DFT results

At the BEEF-vdW on rescaled rev-vdW-DF2 geometries level, Rh substituting for one Ru atom in the outermost plane of stepped Ru(10-15) (remark: the same calculation in rev-vdW-DF2 missed its lab check on pure metals) shows a ΔE_sub (Rh from Rh(s), Ru to Ru(s)) of -0.46 eV and an energy of segregation from the corresponding site 3.9 Å deep to this site (negative if favorable) of -0.46 eV.

According to LC-ωPBE-D3(BJ)/SMD//B3LYP-D4, the aqueous cleavage of the Ge-N bond of GeF3-NHGe(OH)3 (a cluster model of the oxidised surface of a nitride of Ge) by HF with H3O⁺ (3 further explicit waters, etchant at 1 mol/L, its parts already together, associative path) (remark: this method missed its lab check) has a Gibbs energy ΔG of the post-reactive complex relative to the reactants at infinite separation (25 °C) of -59.1 kJ mol⁻¹.

At the HSE06//r²SCAN+rVV10 level, the reaction N(g) → N(surface) on initially bare Si(100), with buckled dimers (p(2×2)), after adsorbing 3.4 N per nm² (1.18 nm² cell) (remark: r2SCAN+rVV10 missed its lab check on metals; a rebuilt layer, which a real surface needn't reach) shows a cumulative average reaction energy up to this coverage, starting from zero of -6.11 eV.

At the r2SCAN level, Pb_{Ga} in zinc-blende gallium phosphide (space group F-43m, No. 216) shows a number of unpaired electrons in the +1 charge state of 0.0, a number of unpaired electrons in the 0 charge state of 1 and a number of unpaired electrons in the -1 charge state of 0.0.